zinc-blende GaBi (F-43m)
functional: vdW-DF-cx
D(E) averaged from about 0.2 eV below to about 0.2 eV above E_F: 0.103 states/eV per atom

Fe (Fm-3m), (001) surface, 8.5 Å film
functional: DFT (PBE)
remark: doubtful
D(E) averaged from about 0.2 eV below to about 0.2 eV above E_F: 2.250 states/eV per atom

vacancy-ordered double perovskite Rb2WCl6 (Fm-3m), (111) surface, 22.7 Å film
functional: DFT (PBE)
D(E) averaged from about 0.2 eV below to about 0.2 eV above E_F: 1.210 states/eV per atom

tetragonal Y₃Au₂ (P4/mbm)
functional: PW91
D(E) averaged from about 0.2 eV below to about 0.2 eV above E_F: 1.223 states/eV per atom

tetragonal CoNiCu₂(100) (I4̄m2), film thickness 3.5 Å
functional: DFT (PBEsol)
D(E) averaged from about 0.2 eV below to about 0.2 eV above E_F: 1.091 states/eV per atom
spin polarization near the Fermi level: -62.09 %
largest on-site spin moment: 1.673 Bohr magnetons

orthorhombic SrCuO₂(001) (Cmcm), film thickness 5.9 Å
functional: DFT (PBEsol)
D(E) averaged from about 0.2 eV below to about 0.2 eV above E_F: 0.723 states/eV per atom

monoclinic HfZrS₃Te (Cm)
functional: DFT-LDA
remark: doubtful
D(E) averaged from about 0.2 eV below to about 0.2 eV above E_F: 0.117 states/eV per atom

monoclinic NbWMoS₆ (Cm), 2D sheet, N = 2 layers
functional: rev-vdW-DF2
D(E) averaged from about 0.2 eV below to about 0.2 eV above E_F: 0.357 states/eV per atom

tetragonal CoNi₂Si₆(100) (I4/mmm), film thickness 5.7 Å
functional: DFT (PBEsol)
D(E) averaged from about 0.2 eV below to about 0.2 eV above E_F: 0.504 states/eV per atom

hexagonal Rh₃Al(0001) (P6₃/mmc), film thickness 8.6 Å
functional: DFT-LDA
D(E) averaged from about 0.2 eV below to about 0.2 eV above E_F: 1.248 states/eV per atom

orthorhombic W₂GeSi₃(010) (Amm2), film thickness 6.9 Å
functional: rSCAN
remark: doubtful
D(E) averaged from about 0.2 eV below to about 0.2 eV above E_F: 0.586 states/eV per atom

CsCl-type AgCd(110), film thickness 7.0 Å
functional: r²SCAN+D3(BJ)
remark: doubtful
D(E) averaged from about 0.2 eV below to about 0.2 eV above E_F: 0.351 states/eV per atom

orthorhombic TiAlAs(010) (Fdd2), film thickness 4.4 Å
functional: revPBE
D(E) averaged from about 0.2 eV below to about 0.2 eV above E_F: 0.737 states/eV per atom

trigonal NiZnGaBi(112̄0) (P3m1), film thickness 6.1 Å
functional: RPBE
D(E) averaged from about 0.2 eV below to about 0.2 eV above E_F: 0.552 states/eV per atom

HfTiTaN3 (P3m1), (11-20) surface, 9.2 Å film
functional: DFT-LDA
D(E) averaged from about 0.2 eV below to about 0.2 eV above E_F: 0.492 states/eV per atom

TaSnSe4 (P2/m), sheet, 2 layers
functional: rev-vdW-DF2
D(E) averaged from about 0.2 eV below to about 0.2 eV above E_F: 0.406 states/eV per atom

tetragonal AgSn₂(110) (I4/mmm), film thickness 9.1 Å
functional: DFT (PBEsol)
remark: doubtful
D(E) averaged from about 0.2 eV below to about 0.2 eV above E_F: 0.525 states/eV per atom

trigonal Ta₂ZnS₄ (P3̄m1)
functional: PBE+D3(BJ)
remark: doubtful
D(E) averaged from about 0.2 eV below to about 0.2 eV above E_F: 0.154 states/eV per atom

tetragonal CaN₂(100) (I4/mmm), film thickness 7.1 Å
functional: DFT (PBEsol)
D(E) averaged from about 0.2 eV below to about 0.2 eV above E_F: 0.400 states/eV per atom

B2 FeAl(110), film thickness 8.1 Å
functional: PBE+rVV10L
D(E) averaged from about 0.2 eV below to about 0.2 eV above E_F: 0.938 states/eV per atom
spin polarization near the Fermi level: -57.76 %
largest on-site spin moment: 2.098 Bohr magnetons

trigonal Si₂CGe(112̄0) (P3m1), film thickness 3.4 Å
functional: DFT (PBEsol)
D(E) averaged from about 0.2 eV below to about 0.2 eV above E_F: 0.121 states/eV per atom

L10 PtFe(110), film thickness 3.8 Å
functional: DFT (PBEsol)
D(E) averaged from about 0.2 eV below to about 0.2 eV above E_F: 0.976 states/eV per atom
spin polarization near the Fermi level: -56.95 %
largest on-site spin moment: 3.025 Bohr magnetons

Au (Fm-3m), (111) surface, 11.8 Å film
functional: PBE+D4
D(E) averaged from about 0.2 eV below to about 0.2 eV above E_F: 0.312 states/eV per atom

B2 AlPd (Pm-3m), (110) surface, 8.6 Å film
functional: DFT (PBEsol)
D(E) averaged from about 0.2 eV below to about 0.2 eV above E_F: 0.387 states/eV per atom

epsilon-Au₃In
functional: PBE+D3(BJ)
D(E) averaged from about 0.2 eV below to about 0.2 eV above E_F: 0.330 states/eV per atom

NbWO₄, slab model of the (100) surface, thickness ≈ 10 Å, indexed as {110} in the underlying tetragonal cell, S substituted for the outermost O
functional: DFT (PBEsol)
D(E) averaged from about 0.2 eV below to about 0.2 eV above E_F: 0.524 states/eV per atom

orthorhombic ZrTi₄N₅ (Immm)
functional: DFT (PBEsol)
D(E) averaged from about 0.2 eV below to about 0.2 eV above E_F: 0.410 states/eV per atom

orthorhombic HfWO₄(010) (Pmmm), film thickness 10.3 Å
functional: DFT (PBE)
D(E) averaged from about 0.2 eV below to about 0.2 eV above E_F: 0.652 states/eV per atom

cubic MgLiBi (F4̄3m)
functional: rSCAN
remark: doubtful: the cell's symmetry or starting geometry may have kept it from a lower structure
D(E) averaged from about 0.2 eV below to about 0.2 eV above E_F: 0.213 states/eV per atom

purple plague (AuAl₂)
functional: DFT (PBE)
D(E) averaged from about 0.2 eV below to about 0.2 eV above E_F: 0.306 states/eV per atom
mean Fermi velocity ⟨v_F⟩: 10.88 10⁵ m/s

FeNiB2 (Pmn21)
functional: DFT-LDA
remark: doubtful
D(E) averaged from about 0.2 eV below to about 0.2 eV above E_F: 0.376 states/eV per atom

orthorhombic TaMo₄(010) (Fmmm), film thickness 8.9 Å
functional: DFT (PBE)
D(E) averaged from about 0.2 eV below to about 0.2 eV above E_F: 0.894 states/eV per atom